First-principles data

crystal; case; functional; remark; result
interstitial oxygen near the interface between amorphous Al2O3 and the underlying amorphous In3GaZn2O8; 2.7 Å into the amorphous In3GaZn2O8 from interface 1, bonded to 1 In + 1 O + 1 Zn at charge +1, bonded to 2 Ga + 1 In at charge -2; r2SCAN; "one site in one model; a metastable level in HSE06; the glass itself may hold the carrier; not converged with the cell's size; the same calculation in HSE06 missed its lab check"; trap energy E_T − E_V for the -1/-2 transition, with respect to the a-In3GaZn2O8 valence band 0.28 eV
N on O's site near the interface of amorphous HfO2 on amorphous In3GaZn2O8; 0.5 Å into the amorphous HfO2 from interface 1, at a site bonded to 2 Hf + 1 In + 1 Zn; TASK; "one site in one model; includes a wider rearrangement of the stack; not converged with the cell's size; the same calculation in HSE06 missed its lab check"; "trap energy E_T − E_V for the +5/+4 transition, with respect to the a-In3GaZn2O8 valence band 0.44 eV; trap energy E_T − E_V for the +4/-1 transition, with respect to the a-In3GaZn2O8 valence band 0.27 eV"